First-principles data

At the MACE-MPA-0 (machine-learned potential) level, tetragonal CdCuNiTi (P4mm) (remark: without LO-TO splitting) shows a maximum zone-center phonon frequency (no LO-TO splitting) of 232 1/cm. According to r2SCAN, V4GaS8 (F-43m) has a magnetization M of 0.38 μ_B/atom. When V4GaS8 (F-43m) is measured, the saturation moment per atom is 0.062 μB. At the PBE level, monoclinic Nb2TaN3 (Cm) ((001) biaxial strain, ε = +1.5%) shows a unit cell dimension a of 7.835 angstrom, a b-axis lattice constant of 3.002 angstrom, a c-axis length of 5.836 angstrom, a theoretical density of 10.13 g/cc, an average nearest-neighbour interatomic distance of 2.220 angstrom and a minimum distance from N to its nearest neighbors of 2.206 angstrom. At the PBE level, rhombohedral In4CdAs4Se (R3m) shows a formation enthalpy of -0.31 eV/atom. At the HSE06@PBE level, monoclinic CsHSO4 (uniaxial [100] strain of -0.8%) shows a theoretical direct band gap of 7.559 eV. At the MACE-MPA-0 (machine-learned potential) level, KLaHfScO6 (F-43m) (remark: without LO-TO splitting) shows a maximum zone-center phonon frequency (no LO-TO splitting) of 780 1/cm. According to PBE, rhombohedral ErLiSe2 (R-3m) has a unit cell dimension a of 4.085 angstrom, a c-axis length of 19.17 angstrom, a theoretical density of 5.974 g/cc, an average nearest-neighbour interatomic distance of 2.843 angstrom, a minimum distance from Er to its nearest neighbors of 2.859 angstrom and a maximum first-shell Er–neighbour separation r_max of 2.859 angstrom. At the PBE level, cubic Pb4C3Ge (P-43m) (uniaxial [110] strain of +1.5%) shows a volume of 22.5 Å^3/atom.